Calculated properties

Formula, System, Method, Minimum Mg-Al distance [Å], "Grain boundary expansion relative to the clean boundary, measured along the boundary normal [Å]"
Mg at the Σ11 (332) symmetric tilt boundary about [1-10] in fcc Al, "sitting substitutionally on Al positions, solute excess counted as 0.89 solute atoms per nm²", DFT (r2SCAN), 2.85, 0.02